Simulation summary

Within r²SCAN, orthorhombic CePd2Sn3 (space group Pbcm, #57) is found to have an enthalpy of formation of -0.69 eV/atom. Within r2SCAN+rVV10, rhombohedral Na2PbHgCl6 (space group R3, #146) is found to have an enthalpy of formation of -1.51 eV/atom. monoclinic Y5SnSe5 (space group C2/m, #12) was studied in r2SCAN+rVV10, where its enthalpy of formation equals -1.93 eV/atom. rhombohedral NaScPo2 (space group R-3m, #166) was studied in r2SCAN+rVV10, where its enthalpy of formation equals -1.12 eV/atom. Within r²SCAN, tetragonal NbMnPd2 (space group P4/mmm, #123) is found to have an enthalpy of formation of -0.30 eV/atom. Within r²SCAN, monoclinic Cu8Zn2Ge (space group C2/m, #12) is found to have an enthalpy of formation of -0.04 eV/atom. monoclinic La2Ni4CuB4 (space group C2/m, #12) was studied in r²SCAN, where its enthalpy of formation equals -0.46 eV/atom. rhombohedral MgPt2Zn2Ga2 (space group R-3m, #166) was studied in r²SCAN, where its enthalpy of formation equals -0.58 eV/atom.